Simulation summary

Formula; Space group; Case; Method; E_vac − E_CBM [eV]
(100) orthorhombic CKN surface; No. 59; terminated by CKN over CKN, from the bulk band edges; hybrid DFT (HSE06); 0.24